DFT results

## NaLiMg₄In₂Se₈ (Pm, No. 6)
r²SCAN results
threshold energy for strong absorption (10 per micrometer): 3.126 eV
reflectance at 589 nm: 17.49 %
refractive index n (λ = 589 nm): 2.433
extinction coefficient k at 589 nm: 0.095
refractive index n (λ = 193 nm): 2.230
extinction coefficient k at 193 nm: 1.636